r2SCAN meta-GGA predicts that bulk GaP (F-43m) in which 1.56% of the phosphorus sites are occupied by carbon (impurity density 3.9×10²⁰ cm⁻³) (periodic array of neutral dopants, at the undoped r2SCAN lattice) (remark: the same calculation in HSE06 missed its lab check) has a change from spin-orbit coupling in the optical effective mass (undoped host with as many holes in rigid bands) of 7 %.
r2SCAN meta-GGA predicts that bulk ZnSe (F-43m) in which 1.56% of the selenium sites are occupied by phosphorus (impurity density 3.4×10²⁰ cm⁻³) (periodic array of neutral dopants, at the undoped r2SCAN lattice) (remark: the same calculation in HSE06 missed its lab check) has a change from spin-orbit coupling in the optical effective mass (undoped host with as many holes in rigid bands) of 15 %.
r2SCAN meta-GGA gives bulk ZnSe (F-43m) in which 1.56% of the zinc sites are occupied by indium (impurity density 3.4×10²⁰ cm⁻³) (periodic array of neutral dopants, at the undoped r2SCAN lattice) (remark: the same calculation in HSE06 missed its lab check) a change from spin-orbit coupling in the optical effective mass (undoped host with as many electrons in rigid bands) of 0.0 %.
r2SCAN meta-GGA predicts that Ge (Fd-3m) doped with 1.56 at.% substitutional Cd (6.8×10²⁰ cm⁻³) (periodic array of neutral dopants, at the undoped r2SCAN lattice, conduction band edge taken at L) (remark: the same calculation in HSE06 missed its lab check) has a change from spin-orbit coupling in the optical effective mass (undoped host with as many holes in rigid bands) of 9 %.